Computed values

NH2/NH-terminated β-Si3N4(0001) (6.0 and 6.0 nm⁻², respectively), etch step (*N)SiF3 + HCOOH(g) → *NH + SiF3(OCHO)(g) (HCOOH breaking the last Si-N back bond; once the site has reacted with 2 HF), 1.50 nm² cell; transition-state theory on ωB97M-V//r2SCAN+rVV10 (remark: r2SCAN+rVV10 missed its lab check on barriers); log10(rate/s⁻¹) per free site, from the gas at 1 Torr and 25 °C -3.9; log10(rate/s⁻¹) per free site, from the gas at 1 Torr and 250 °C -2.2; log10(rate/s⁻¹) per free site, from the gas at 1 Torr and 600 °C -1.2; log10 of the unimolecular rate constant in s⁻¹ at 25 °C, adsorbed state to transition state -3.4; log10 of the unimolecular rate constant in s⁻¹ at 250 °C, adsorbed state to transition state 2.8; log10 of the unimolecular rate constant in s⁻¹ at 600 °C, adsorbed state to transition state 6.1
clean Si(001)-2×1, with its top two layers of Ge, reaction SiH4(g) → SiH3* + H* (dissociative adsorption) at the two atoms of one dimer (bare Ge and bare Ge), 2.36 nm² cell; transition-state theory on RPBE//r2SCAN+rVV10 (remark: r2SCAN+rVV10 missed its lab check on barriers); log10(rate/s⁻¹) per free site from the gas at 1 Torr, 400 °C -3.6; log10(rate/s⁻¹) per free site from the gas at 1 Torr, 600 °C -2.0; log10(rate/s⁻¹) per free site from the gas at 1 Torr, 800 °C -0.9; log10(rate/s⁻¹) per free site from the gas at 1 Torr, 1000 °C -0.2
otherwise H-passivated Si(001)-2×1 surface with rebonded SB steps, reaction GeCl4(g) → GeCl3* + Cl* (dissociative adsorption) at two neighbouring rebonded atoms at a step's foot (bare Si and bare Si), 4.73 nm² cell; transition-state theory on HSE06-D3(BJ)//r2SCAN+rVV10 (remark: r2SCAN+rVV10 missed its lab check on barriers; a lower path may exist); log10(rate/s⁻¹) per free site from the gas at 1 Torr, 600 °C 4.2; log10(rate/s⁻¹) per free site from the gas at 1 Torr, 800 °C 3.8; log10(rate/s⁻¹) per free site from the gas at 1 Torr, 1000 °C 3.6; log10 of the rate coefficient in s⁻¹ for crossing the barrier out of the adsorbed state at 400 °C 11.7; log10 of the rate coefficient in s⁻¹ for crossing the barrier out of the adsorbed state at 600 °C 11.9; log10 of the rate coefficient in s⁻¹ for crossing the barrier out of the adsorbed state at 800 °C 11.9
β-ZrF4 (100) surface, ligand transfer F* + BCl3 → Cl* + BFCl2, which hands Cl to a top Zr atom (originally bonded to 6 F; already with 2 Cl in place of as many F), 1.54 nm² cell; transition-state theory on RPBE//r2SCAN+rVV10 (remark: r2SCAN+rVV10 missed its lab check on barriers); log10(rate/s⁻¹) per free site, from the gas at 1 Torr and 150 °C -16.5; log10(rate/s⁻¹) per free site, from the gas at 1 Torr and 250 °C -13.1; log10(rate/s⁻¹) per free site, from the gas at 1 Torr and 350 °C -10.8